Simulation summary

Compound  Case  Theory  d$_{min}$(Co_ads-Co_surf) [Å]  Closest Co(ads)–Al(surf) contact [Å]  r(Co–Cl) within the adsorbate [Å]
adsorbed CoCl on CoAl(110) (mixed Al/Co termination, CH$_3$CH(CH$_2$)CH$_3$ precoverage 3.3 nm⁻²)  lateral cell area: 0.91 nm²  rev-vdW-DF2  2.24  2.59  2.13